Calculated properties

With r2SCAN+SOC, we obtain for the neutral Al_La defect in lanthanum titanium aluminum germanide LaTiAlGe2 (space group I-4m2) (25-atom cell, from the pure elements) (remark: doubtful: it includes the strain energy of another functional's geometry) an E_f of 4.01 eV.

Calculations on Ru2Co3Ni9Zn2 intermetallic (space group Fmm2) with GGA-PBEsol yield a magnetic moment per atom of 0.28 μ_B/atom.